Computed values

Within HSE06-D3(BJ)//r2SCAN+rVV10, Mo(CO)6 adsorbed on a full inhibitor layer of benzotriazole (bound by benzotriazole + OH* → C6H4N3* + H2O; 2.1 per nm²), less one molecule per cell, on amorphous SiO2 with 4.1 OH per nm² (1.45 nm² cell) (remark: not checked against measurements; one patch of a glass that a learned potential made; the reference layer relaxed to a lower form; the slab has a lower form) is found to have a ΔE_ads for the molecularly adsorbed state (negative = stable) of -0.66 eV. Within r2SCAN+rVV10, the reaction O(surface) + F2(g) → 2 F(surface) + 1/2 O2(g) on fluorinated α-Al2O3(0001), with 15.3 bridging F per nm², after replacing 1.5 O per nm² by 2 F each (1.37 nm² cell) (remark: not checked against measurements; a rebuilt layer, which a real surface needn't reach) is found to have a cumulative average reaction energy up to this coverage, starting from zero of -3.31 eV. MoCl5 adsorbed on a full inhibitor layer of butylphosphonic acid (bound by BuPO3H2 + OH* → PC4H10O3* + H2O; 3.3 per nm²) on a-HfO2 (6.7 OH/nm²) (lateral cell area 1.19 nm², under 10 Pa of gas) was studied in transition-state theory on r2SCAN+rVV10 (remark: not checked against measurements; one patch of a glass that a learned potential made; the adsorbed precursor has a lower state, perhaps behind a barrier; with estimated vibrations), where its log10 of the equilibrium site occupancy (fraction of sites) by the intact molecule at 400 °C, neglecting reactions equals -9.2. An O atom (bonded to 2 Ga and 1 Zn; 3.84 Å from the defect) at an O vacancy holding two H (charge +2; as one H on metal and a hydroxyl; the missing O was bonded to 2 Ga and 1 Zn; nearest metals Ga at 1.8 Å, Ga at 1.9 Å, Zn at 2.5 Å, Zn at 3.9 Å and Ga at 3.9 Å) in amorphous InGaZnO4 was studied in HSE06 on r2SCAN geometries (remark: such values missed their lab check; a learned potential made the glass), where its ¹⁷O NMR quadrupolar coupling parameter C_Q equals 4.77 MHz. Within B2GP-PLYP-D3(BJ)//ωB97X-D3(BJ), the gas-phase dissociative ionization e⁻ + TaCl5(thf) → TaCl4(thf)⁺ + Cl + 2 e⁻ (thf: tetrahydrofuran) (remark: not checked against measurements) is found to have a thermodynamic threshold (T = 0 K) of 10.11 eV. Within HISS, Cl-doped amorphous In-Zn-O (one Cl_O, In:Zn = 2:1) (fourfold oxygen site, bonds before substitution 2.11, 2.14 and 2.16 Å to In and 2.39 Å to Zn, εF at the CBM, ½Cl2 and ½O2 as references) (remark: a learned potential made the glass; not checked against measurements; one site in one model; includes a lasting rearrangement of the glass) is found to have a formation energy of the defect in the -1 charge state of 2.40 eV. Within r²SCAN, H interstitial in amorphous In-Ga-O (In:Ga = 1:2) (N = 180 atoms, sample 4) (remark: a learned potential made the glass; not checked against measurements) is found to have a mean energy over all O sites relative to the most stable form found, charge +1 of 1.03 eV and a std. dev. of E over all O sites, charge state +1 of 0.37 eV. Within HSE06 at r2SCAN's lattice, a tin substitutional neighboring nitrogen in an interstitial position in diamond cubic Si (Fd-3m) (charge 0, Cs symmetry, local vibrational mode: the 3rd highest of 3, mostly of atoms other than the defect's N) is found to have an ω_harm (64-site cell, 1 k-point) of 551 1/cm. the reaction 2 Co(acac)3(g) + 9 Al(N(CH3)2)3(g) → Co2Al9(s) + 6 CH3CHCH2(g) + 15 CH3NCH2(g) + 6 C2H4(g) + 12 HCN(g) + 12 CO(g) + 57/2 H2(g) (acac: acetylacetonate) was studied in ωB97M(2) with measured sublimation enthalpies and rev-vdW-DF2's formation energy of the solid (remark: the same calculation in ωB97M-V missed its lab check), where its reaction enthalpy at 298 K equals 57.44 eV. Within harmonic transition-state theory on rev-vdW-DF2, CH3CH2CH(ads) → CH3CH2C(ads) + H(ads) on TiN(100) with mixed N/Ti termination (remark: this method missed its lab check on barriers) is found to have a 200 °C forward rate constant, log10(k/s⁻¹) of 4.0, a 300 °C forward rate constant, log10(k/s⁻¹) of 5.6, a 400 °C forward rate constant, log10(k/s⁻¹) of 6.7 and a 300 °C reverse rate constant per site at unit coverages, log10(k/s⁻¹) of 11.2. Within HSE06, Si on Ga's site next to a vacancy of N in wurtzite GaN (P63mc) (net spin 1 μB at charge +3 and 0 μB at charge +2, in a metastable form at charge +2) (remark: one charge is never the lowest (negative U); the pair isn't bound at some charges) is found to have a triple donor level (3+/2+) above Ev of 0.43 eV and a triple donor level (3+/2+) below Ec of 2.79 eV. Ru on Zr's site in amorphous Ni50Zr50 (mean over sites) was studied in r²SCAN (remark: not checked against measurements; a learned potential made the glass; only 2 sites gave a value), where its E_f of the substitutional defect relative to bulk Ru and bulk Zr equals 0.06 eV. cubic AlRu (Pm-3m) (under hydrostatic tension) was studied in r²SCAN, where its triaxial modulus 3B (three times the bulk modulus) equals 665 GPa. an isolated pair of neutral O and Rb atoms (lowest electronic state found, spin-unrestricted) was studied in scalar-relativistic r2SCAN, where its net unpaired electron count at an internuclear distance of 0.45 Å equals 1, its net unpaired electron count at an internuclear distance of 0.5 Å equals 1, its net unpaired electron count at an internuclear distance of 0.6 Å equals 1, its net unpaired electron count at an internuclear distance of 0.7 Å equals 1, its net unpaired electron count at an internuclear distance of 0.8 Å equals 1 and its net unpaired electron count at an internuclear distance of 0.9 Å equals 1. Within ωB97M-V//PBE0-D3(BJ), the gas-phase reaction WOBr4 → WBr4 + O (remark: not checked against measurements; unsure, as CCSD(T) disagrees) is found to have a reaction enthalpy ΔrH at T = 298 K of 539.0 kJ mol⁻¹. Within HSE06 ΔSCF, an O atom (bonded to 2 Si at 1.59 to 1.79 Å with an angle of 134°; 2.3 Å from the defect's centre; 4.1 Å into the amorphous SiO2 from the interface) at interstitial H (charge -1; 5.2 Å into the amorphous SiO2 from the interface) in a stack of monoclinic-phase (001) HfO2 on top of a-SiO2 (remark: atoms' shifts narrowly missed their lab check; one small model of the interface; includes this model's interface dipole) is found to have an O 1s binding energy shift with respect to the average peak position within the monoclinic HfO2 without the defect of -0.71 eV. Within PBEsol, orthorhombic Ru8La3B6 (Fmmm) (relaxed using the r2SCAN functional, a the shortest axis and c the longest) is found to have a (ρ₀λ)_a, constant mean free path of 10.7 ×10⁻¹⁶ Ω m², a (ρ₀λ)_b, constant mean free path of 19.1 ×10⁻¹⁶ Ω m², a (ρ₀λ)_c, constant mean free path of 20.3 ×10⁻¹⁶ Ω m² and a ρ·λ (constant-MFP model, with ρ taken as 3/Tr σ) of 15.4 ×10⁻¹⁶ Ω m². Within B3LYP-D4/C-PCM, the first transition state in the aqueous cleavage of the Si-O bond of Si(OSiH3)(OH)2-OSiH3 (a cluster model of SiO2) by HCl (3 further explicit waters, etchant at 1 mol/L, its parts already together, associative path; at this point: Si-Cl forms and 2 H transfers) is found to have a length of the Si–O bond to the leaving group of 1.831 Å, an imaginary frequency (absolute value) of 294 1/cm, a r(Si–Cl, forming) of 2.329 Å and an entering group–reaction centre–leaving group angle of 178 °. Within scalar-relativistic r2SCAN, the sulfur–tungsten neutral-atom pair in isolation (lowest-energy electronic solution found, classical scattering integral over the repulsive part of the pair potential, W impact on S at rest, energy as E_lab) (remark: not checked against measurements) is found to have a nuclear stopping cross section per target atom at a projectile energy of 673 eV of 687 eV Å², a nuclear stopping cross section per target atom at a projectile energy of 2020 eV of 1280 eV Å², a nuclear stopping cross section per target atom at a projectile energy of 6734 eV of 2270 eV Å² and a nuclear stopping cross section per target atom at a projectile energy of 20203 eV of 3490 eV Å². Within RPBE//rev-vdW-DF2, the Si3H8* + F* -> SiH3SiH2SiH2* + HF* step on the Si-terminated Mo3Si(110) slab is found to have a ΔE‡ from the separately adsorbed reactants of 1.64 eV. Within RPBE, a rhenium substitutional in face-centered cubic Ag is found to have an on-site magnetic moment of the solute of 2.0 μ_B and a total magnetization change on defect formation of 2.3 μ_B. Within rev-vdW-DF2, N2H4* dissociation to 2 NH2* on the Rh(111) surface covered with 3.0 CH2CHCH2 per nm² (supercell area of 1.01 nm²) (remark: this method missed its lab check on clean surfaces' barriers; any barrier to entering the layer is left out) is found to have an Ea,app (from the gas-phase reactant) of -0.69 eV. Within LAK + Landauer transport, interstitial O at the asymmetric 33.6° grain boundary (-2 -13 5)/(-3 -3 2) (Σ33) in bcc Mo (site ranked 18 of 90 from the most stable by a learned potential, 0.72 solute atoms per nm²) (remark: the same calculation in r2SCAN missed its lab check on pure metals' clean boundaries) is found to have a segregation-induced change in GB specific resistance of 0.052 fΩ m², a specific resistance of 0.938 fΩ m², a mean electron reflectivity seen from the (-2 -13 5) grain of 52.6 %, a mean electron reflectivity seen from the (-3 -3 2) grain of 52.1 % and a Landauer conductance divided by cross-sectional area of 0.5584 ×10¹⁵ S/m². Within a collision-limit estimate on r2SCAN-D4//PBE0-D3(BJ), the gas-phase reaction AsEt2 → AsEt + Et (remark: not checked against measurements) is found to have a log10 of an upper bound on the high-pressure rate constant in s⁻¹ at 200 °C of -4.7, a log10 of an upper bound on the high-pressure rate constant in s⁻¹ at 300 °C of -0.4 and a log10 of an upper bound on the high-pressure rate constant in s⁻¹ at 400 °C of 2.6. Within PBEsol on HSE06 geometries, oxygen in an interstitial position in beta-Si3N4 (charge +1, spin 1/2, about C1 symmetry, nucleus: Si with 4 N at 1.69 to 1.80 Å, 1.8 Å from the atom with the most spin, the lower in isotropic coupling's size of 2 such) (remark: the isotropic part lacks core polarization) is found to have a ²⁹Si a_iso of 10.3 MHz and a ²⁹Si anisotropic hyperfine parameter b (with A∥ = a + 2b) of -0.70 MHz. the gas-phase reaction ZrCp(OtBu)3 → ZrCp(OH)(OtBu)2 + Me2C=CH2 was studied in transition-state theory on r2SCAN-D4//PBE0-D3(BJ) (remark: not checked against measurements), where its common logarithm of the unimolecular rate coefficient in the high-pressure limit (s⁻¹), 200 °C equals -12.2, its common logarithm of the unimolecular rate coefficient in the high-pressure limit (s⁻¹), 300 °C equals -7.8 and its common logarithm of the unimolecular rate coefficient in the high-pressure limit (s⁻¹), 400 °C equals -4.7. Within r2SCAN+rVV10, a surface Ir atom (bonded to 9 Ir, and to C of the adsorbate; 0.1 Å above the adsorbate-free surface's top heavy atom; one of 3 alike) beside the adsorbed product of the step Pt(MeCp)Me3 → C9H15Pt* + H* (Pt(MeCp)Me3 dissociates at a C-H bond of the ring's methyl) on bare Ir(111) surface (0.98 nm⁻² coverage) (remark: the product may have lower forms) is found to have an Ir-Ir bond length (min) of 2.70 Å, a longest Ir-Ir bond distance of 2.77 Å and an iridium–carbon bond distance to the adsorbate of 2.12 Å. the chlorine–chromium neutral-atom pair in isolation (lowest-energy state found, with respect to the isolated atoms) was studied in scalar-relativistic MP2 (remark: not checked against measurements), where its V(r = 0.5 Å) equals 841.7 eV, its V(r = 0.6 Å) equals 495.6 eV, its V(r = 0.7 Å) equals 298.2 eV, its V(r = 0.8 Å) equals 174.5 eV, its V(r = 0.9 Å) equals 104.1 eV and its V(r = 1 Å) equals 65.86 eV. Si2Cl6 adspecies on the Si termination of NbSi2(10-12) was studied in optB88-vdW//rev-vdW-DF2 (remark: the same calculation in rev-vdW-DF2 missed its lab check), where its adsorption energy, with more negative values meaning stronger binding equals -0.67 eV and its formation energy E_f with respect to gaseous HCl, SiH4 and H2 equals -5.58 eV. A Ga atom (bonded to 4 O at 1.81 to 1.91 Å) in a-In-Ga-O (cation ratio In:Ga = 1:1) (undefected host, quenched structure no. 2) was studied in r2SCAN with semicore states (remark: such values missed their lab check; a learned potential made the glass), where its C_Q(⁷¹Ga) equals -21.6 MHz. Within r2SCAN+rVV10, a shorted capacitor of wurtzite Al0.67Sc0.33N (0001) between Ti-ended TiN(111) electrodes (8 cation planes thick, ordered alloy with zigzag chains of the rarer cation, rock-salt TiN strained to fit the film, abrupt single-domain model) (remark: not checked against measurements; the electrode is strained by up to 5.6%) is found to have a bulk-normalized out-of-plane polarization at the film's midplane of 106 %. Within ωB97M-V/SMD//B3LYP-D4, the aqueous cleavage of the Ge-Si bond of Ge(SiH3)(OH)2-SiH3 (a cluster model of SiGe) by F⁻ (4 further explicit waters, etchant at 1 mol/L, associative path) (remark: this method missed its lab check; the change with temperature is unreliable; ωB97M-V's barriers for Ge and SiGe are far above those from measured etch rates) is found to have a Gibbs free energy barrier at 80 °C (largest rise from the reactants or any preceding minimum) of 144.0 kJ mol⁻¹ and a log10(k_Eyring/s⁻¹) per bond at 80 °C with 1 mol/L etchant of -8.4.